VASP and PySCF (embedded CASSCF) gives Rb2LiGaF6:Cr³⁺ at 7 GPa a ⁴A_2 → ²E transition energy of 2.439 eV, a ⁴T_2g ← ⁴A_2g absorption maximum of 1.856 eV, a Stokes shift ΔES(⁴T_2) of 0.324 eV and an energy of the emitted photon of 1.532 eV.
RPBE gives the (001) tetragonal Th2Sb surface [I4/mmm, no. 139] a RPBE dissociative adsorption energy of CH4 (adjacent fragments) of 0.06 eV.
HSE predicts that monoclinic Ba2Ca(O2)3 [P2_1/c, no. 14] has a computed smallest direct band-gap energy Eg,dir of 4.10 eV.
r²SCAN gives hexagonal Cu3PS4 [P6_3mc, no. 186] a net magnetization of 0.00 μB/atom.
r²SCAN predicts that rhombohedral Ba4Sc2Si2O11 [R-3m, no. 166] has a crystal density of 5.27 g/cm³, a decomposition energy (negative if stable) of 7 meV/atom and a cohesive energy of 6.40 eV per atom.
VASP (PBEsol) gives the ZrN (B1) structure at a richness in nitrogen of 0.5 a percentage of {100} facets of 99.1 %, an average work function of 2.47 eV, a work function variability of 452 meV and an averaged surface stress of 4.26 N/m.
r²SCAN gives cubic Ac2ZnGeO6 [Fm-3m, no. 225] a crystal density of 9.24 g/cm³, a decomposition energy (negative if stable) of 14 meV/atom and a cohesive energy of 5.75 eV per atom.
VASP (PBEsol with hybrid band edges) gives GaAs doped to 10^18.3 cm⁻³ with zinc, grown at 550 °C in 10^−1 bar of hydrogen with the anion chemical potential a fraction 0.4 of the way from the anion-poor to the anion-rich limit, and subsequently annealed at 475 °C (remark: in holes, at the solubility limit) a log10 of the maximum achievable doping in cm⁻³ of 19.11.
r²SCAN gives L12 YAl3 [Pm-3m, no. 221] a cell volume per atom of 19.1 Å^3/atom.
learned potential, on a structure that it relaxed and DFT didn't predicts that the (102) tetragonal TbCuSb2 surface [P4/nmm, no. 129] has a MLIP adsorption energy of H (MLIP-relaxed structure, no DFT relaxation) of -0.22 eV, an adsorption energy of CH3 predicted by a machine-learned interatomic potential on its own optimized structure, with no DFT optimization of 0.42 eV and a MLIP adsorption energy of H relative to that of CH3 (MLIP-relaxed structure, no DFT relaxation) of -0.64 eV.
r2SCAN+rVV10 gives RbKZrO3 [C2/m] a net magnetization of 0.00 μB/atom.
GGA-PBEsol predicts that tetragonal Mg2Zr [I4/mmm, no. 139] has a cell volume per atom of 21.7 Å^3/atom.